{"formula": "CdV4GaC2", "sg": "P-6m2", "xc": "N12", "energy of formation [eV/atom]": -0.49}
{"formula": "ScBi2SbSe2Te4", "sg": "Pm", "xc": "r2SCAN+D3(BJ)", "energy of formation [eV/atom]": -0.62}
{"formula": "ordered Zn0.25Hg0.75Te", "sg": "Amm2", "xc": "mBJ", "calculated smallest direct gap [eV]": 0.513}
{"formula": "Zn2Ge2P2SbAs", "sg": "P1", "xc": "r2SCAN+D3(BJ)-ATM", "calculated band gap [eV]": 0.84}
{"formula": "Sc2CF2", "sg": "R-3m", "xc": "r2SCAN+D3(BJ)", "mean electron mass [m_e]": 0.68}
{"formula": "ordered MoS1.75Te0.25", "sg": "R3m", "xc": "r2SCAN+SOC", "density of states within about 0.4 eV of the Fermi level [states/eV per atom]": 0.593}
{"formula": "ordered Ga0.8Al0.2P0.8Sb0.2", "sg": "Imm2", "xc": "WC", "calculated band gap [eV]": 0.65}
{"formula": "NaLiCoSnO4", "sg": "P2/m", "xc": "HISS", "net moment [μB/atom]": 0.38}